Computed values

Within r²SCAN, C at the Σ11 (332)[1-10] symmetric tilt grain boundary in bcc Mo (substituting on the most compressed Mo site, one solute atom per 0.93 nm²) (remark: this method missed its lab check; the solute relaxes over 1 Å off that site) is found to have an energy change on moving the solute from an interstitial site in bulk Mo to the segregation site of -0.15 eV.